* ordered Cs0.5K0.5NaTe (P-3m1), (11-20) slab, 10.7 Å film: HSE06 conduction band minimum below the vacuum level 1.91 eV
* titanium molybdenum carbide (TiMoC) (R3m), (11-20) slab, 9.1 Å film: HISS WF 3.29 eV
* lanthanum gold aluminum germanide (La2Au3Al4Ge) (P-4m2), point defect Ge_i (q = 0), 30-atom cell: BEEF-vdW DOS near EF (about ±0.4 eV) 0.335 states/eV per atom
* BaCaLa (P4/nmm): r2SCAN DOS near EF (about ±0.4 eV) 1.434 states/eV per atom
* magnesium cadmium zinc sulfide (MgCd3Zn2S6), slab cut parallel to the (10-10) plane, about 12 Å thick ({11-20} on the underlying hexagonal axes): HSEsol VBM depth below vacuum 6.87 eV
* Pu-Ir compound Pu2Ir (P31m): PBEsol unit-cell edge length a 7.477 Å, unit-cell parameter c 4.120 Å
* tantalum gallium carbide (Ta4GaC3) (P6_3/mmc), point defect Si_Ga, 25% Si: PBEsol DOS near EF (about ±0.4 eV) 0.319 states/eV per atom
* copper gallium germanide (Cu12GaGe3) (Fmm2): r2SCAN ΔEf -0.02 eV per atom